Computed values

## beta-V2O5 (P21/m)
HISS results
theoretical widest gap near the Fermi level: 3.584 eV
theoretical gap between filled and empty levels: 3.584 eV
measured: V2O5 (Pmmn): band gap 2.3 eV

## Cd₃S₂Te (P3m1), neutral Cd vacancy (V_Cd) (next to 4 S), calculated in a cell of 24 atoms
r²SCAN+rVV10 results
theoretical widest gap near the Fermi level: 1.081 eV
theoretical gap between filled and empty levels: 0.000 eV